First-principles data

Formula & Space group & Functional & Result \\
\hline
Ca3Cu6Si2 & Im-3m & r2SCAN & nearest neighbours (Cu–Si) 2.46 Å; nearest neighbours (Ca–Cu) 2.94 Å \\
KH$_{3}$P$_{2}$O$_{6}$ & P2$_{1}$/c, no. 14 & r2SCAN & nearest neighbours (H–O) 1.02 Å; nearest neighbours (P–O) 1.50 Å; nearest neighbours (K–O) 2.74 Å \\
AgYCaTe$_{3}$ & Pnma, no. 62 & r2SCAN+rVV10 & nearest neighbours (Ag–Te) 2.81 Å; nearest neighbours (Y–Te) 3.06 Å; nearest neighbours (Ca–Te) 3.21 Å \\
InZnNbTi & Pmmm, no. 47 & r2SCAN & nearest neighbours (Ti–Nb) 2.83 Å; nearest neighbours (Zn–In) 2.83 Å \\
AlCa$_{3}$Na$_{3}$As$_{4}$ & P6$_{3}$mc, no. 186 & r2SCAN+rVV10 & nearest neighbours (Al–As) 2.45 Å; nearest neighbours (Na–As) 2.84 Å; nearest neighbours (Ca–As) 3.02 Å \\
Zr(HPO$_{4}$)$_{2}$·H$_{2}$O & P2$_{1}$/c, no. 14 & r2SCAN+rVV10 & nearest neighbours (H–O) 0.97 Å; nearest neighbours (P–O) 1.52 Å; nearest neighbours (Zr–O) 2.06 Å \\
AuSrBaP & F$\bar{4}$3m, no. 216 & r2SCAN+rVV10 & nearest neighbours (Ba–Au) 3.32 Å; nearest neighbours (Sr–Au) 3.32 Å; nearest neighbours (Sr–P) 3.32 Å \\
Ti$_{3}$SrRa$_{2}$O$_{9}$ & Cmm2, no. 35 & r2SCAN & nearest neighbours (Ti–O) 1.80 Å; nearest neighbours (Sr–O) 2.68 Å; nearest neighbours (Ra–O) 2.82 Å \\
PbCa$_{3}$Te$_{4}$ & Cmmm, no. 65 & r2SCAN+rVV10 & nearest neighbours (Ca–Te) 3.16 Å; nearest neighbours (Pb–Te) 3.23 Å \\
YAl5 & P6322 & r2SCAN & nearest neighbours (Al–Al) 2.67 Å; nearest neighbours (Y–Al) 3.15 Å \\
BiIn2GaI6 & R3 & r2SCAN+rVV10 & nearest neighbours (Bi–I) 3.08 Å; nearest neighbours (Ga–I) 3.10 Å; nearest neighbours (In–I) 3.48 Å \\
FeMnV$_{2}$ & P4/mmm, no. 123 & r2SCAN & nearest neighbours (V–Fe) 2.57 Å; nearest neighbours (V–Mn) 2.60 Å \\